orthorhombic TaPt₂ intermetallic (space group Cmcm), lattice constants ordered c < b < a
functional: r²SCAN + Boltzmann transport with electron-phonon scattering
remark: this method missed its lab check on Hall coefficients for a constant mean free path
ordinary R_H (B ∥ a, B → 0, 295 K): 3.00 ×10⁻¹⁰ m³/C
low-field Hall coefficient R_0 for H ∥ b at T = 295 K: 2.60 ×10⁻¹⁰ m³/C
low-field ordinary Hall coeff. (295 K, B ∥ c, n-type negative): 3.77 ×10⁻¹⁰ m³/C
ordinary R_H at 295 K (low-field limit, directional average, negative if electron-like): 3.12 ×10⁻¹⁰ m³/C
μ_Hall (295 K, e-ph scattering only, from direction-averaged quantities): 14 cm² V⁻¹ s⁻¹

AlCl₃ adsorbed on hydroxylated tetragonal SrTiO₃(001), SrO-terminated, with 3.3 OH bridging two Sr and 3.3 lattice OH per nm², molecular adsorption, coverage 0.83 nm⁻²
functional: HSE06-D3//r²SCAN+rVV10
remark: not checked against measurements; the real surface's reconstruction is left out; the surface is metastable, as it has a lower form
adsorption energy with respect to 1/2 Al₂Cl₆(g): -3.80 eV

HCO(ads) → CH(ads) + O(ads) on Rh(111) at a CHC precoverage of 4.0 nm⁻², supercell area of 1.01 nm²
functional: harmonic transition-state theory on r²SCAN+rVV10//rev-vdW-DF2
remark: the same calculation in rev-vdW-DF2 missed its lab check on clean surfaces' barriers; the surface itself rearranges; counts from the reactant's rearranged layer; the slab's lower magnetic state isn't used
300 °C reverse rate constant per site at unit coverages, log10(k/s⁻¹): -3.4

CH₂OH* → HCHO* + H* on Cu(111)
functional: r²SCAN+rVV10//rev-vdW-DF2
remark: not checked against measurements
ΔE_r (each adsorbed species calculated separately): -0.11 eV

antipolar orthorhombic (Pbca) HfO2 with Ba on 3.12% of the cation sites and compensating vacancies on 1.56% of the O sites, clamped to the polar phase's (111) plane at -1% biaxial strain, in its own lowest orientation, one quasi-random Hf31BaO63 cell
functional: r²SCAN+rVV10
cell volume per cation: 32.99 Å^3
average in-plane normal stress, (σ_1 + σ_2)/2, tension positive: -2.6 GPa

F-terminated amorphous SiO₂ (4.1 F nm⁻²), reaction RuO4 → RuO4 (which only trades O with the surface, and is left with no bond to it), surface cell area 1.45 nm²
functional: rev-vdW-DF2//r²SCAN+rVV10
remark: not checked against measurements; a product has no bond to the surface, and might desorb; one patch of a glass that a learned potential made; other bonds change too; the slab has a lower form
ΔE, separated reactants → adsorbed products: -0.23 eV

amorphous InGaZnO_x (In/Ga/Zn molar ratio 1/1/4), O atom (bonded to 1 In, 1 Ga and 1 Zn; 3.14 Å from the defect) at interstitial H (charge -1; as a hydroxyl; nearest metals Zn at 2.4 Å, Zn at 2.6 Å, Zn at 2.6 Å, Ga at 2.7 Å and In at 2.7 Å)
functional: HSE06 on r²SCAN geometries
remark: such values missed their lab check; a learned potential made the glass; the structure isn't a minimum in HSE06; it may ionize in a larger cell; metals trap two of the electrons, and in HSE06 such forms are almost never as stable as charge +1
¹⁷O quadrupole coupling constant (C_Q): 5.31 MHz

amorphous InGaZnO_x (In/Ga/Zn molar ratio 2/3/1), O vacancy holding one H (charge 0; as H on metal; the missing O was bonded to 1 In and 2 Ga; nearest metals Ga at 1.9 Å, In at 1.9 Å, Ga at 2.1 Å, Ga at 3.1 Å and Ga at 3.6 Å)
functional: DFT-r2SCAN
remark: not checked against measurements; a learned potential made the glass; this form is never the stable one in HSE06
overall ESR hyperfine broadening from In, Ga and H nuclei (standard deviation σ): 157.8 mT
RMS field spread σ_B of the whole In, Ga and H EPR hyperfine pattern about its center of gravity (largest single-nucleus contribution excluded): 75.6 mT
spin participation ratio (as a fraction of a cell of about 170 atoms): 0.049